With DFT-r2SCAN, we obtain for Mg4Rh5Ir [P4/mmm] a Rh-4d N(EF) per eV per Rh atom of 0.67 and an Ir-5d N(EF) per eV per Ir atom of 1.43.